LiGaO2 (I-42d), (110) surface, 4.7 Å film; PBEsol; VBM depth below vacuum: 5.92 eV
Nb2W2O11 (R-3m), sheet, 1 layer; HSEsol; VBM depth below vacuum: 10.13 eV
CsLiPbSe2, (001) film, about 10 Å thick (on the ordered crystal's own axes), with Rb for the outermost Cs; PBEsol; VBM depth below vacuum: 3.94 eV
In2Ga2AsSb3 (P3m1, #156), (11-20) facet, 6.6 Å film; PBEsol; VBM depth below vacuum: 4.94 eV